C (space group Fd-3m), interstitial O, charge 0, C2 symmetry, atom: the defect's O, with 2 C as neighbours
functional: DFT (r2SCAN)
C-O-C angle: 137 degrees